Calculated properties

| Formula | Symmetry | System | Theory | Theoretical E_g (direct) [eV] |
|---|---|---|---|---|
| ordered Hg0.4Zn0.6S0.4Se0.6 | R3m | - | r²SCAN+rVV10 | 0.325 |
| gamma-P3N5 | Imm2 | -3% uniaxial strain along [100] | DD-r²SCANH | 5.572 |